1. orthorhombic NbCrCo in Amm2, #38, neutral V$_\text{Cr}$ (site 2 of 3), 36-atom supercell: r2SCAN+rVV10 density of states N(E) averaged over approximately E$_F$ ± 0.4 eV 1.159 states/eV per atom
2. tetragonal Ta$_3$WRu$_2$ in P4/mmm, #123, (101) surface plane, 12.0 Å thick layer: WC work function φ 4.3 eV